First-principles data

| formula | case | method | remark | mean internuclear distance r of the bonds taking part in the stretch [angstrom] |
|---|---|---|---|---|
| MgO(111) bearing 13.1 bridging OH per nm² | band of the symmetric Hf-N stretch of N bonded to two C and Hf (one mode per cell) at the reacting site after the step O-H* + Hf(NMe2)4 → O-Hf(NMe2)3* + HNMe2, in-plane cell area of 0.9 nm² | DFT-PBEsol | the product may have lower forms | 2.125 |
| OH-terminated monoclinic ZrO2(-111) (4.5 bridging OH nm⁻²) | band of the O-H stretch of hydrogen-bonded OH bonded to two Zr (one mode per cell) at the reacting site after the step O-H* + HfCl4 → O-HfCl3* + HCl, in-plane cell area of 1.3 nm² | DFT-PBEsol | the product may have lower forms | 0.983 |